Task: estimate the HSE06 result for INU in P4/nmm.
Answer: net magnetic moment μ 0.67 μB per atom